{"compound": "the gas-phase protolysis MoCl4 + (CH3)3CNH2 → Mo((CH3)3CNH)Cl3 + HCl", "method": "ωB97X-D3(BJ)", "Mo-Cl distance (reacting bond in the first reactant) [Å]": 2.22, "Mo-Cl Mayer bond order (reacting bond in the first reactant)": 1.12, "Hirshfeld charge on the Mo in the first reactant [e]": 0.61, "H-N distance (reacting bond in the second reactant) [Å]": 1.02, "H-N Mayer bond order (reacting bond in the second reactant)": 0.99}